Calculated properties

1. CuAu(101)/InTaO4(−111) (wolframite structure) stack: r²SCAN+rVV10 spacing 1.79 Å
2. Pt(111) on CaCO3(10−14) (calcite structure): r²SCAN+rVV10 spacing 2.34 Å
3. Ir(001)/MgGa2O4(001) (spinel structure) stack: r²SCAN+rVV10 spacing 2.15 Å
4. Cu(111)/ZrO2-terminated BaZrO3(001) (cubic perovskite structure) stack: r²SCAN+rVV10 spacing 2.35 Å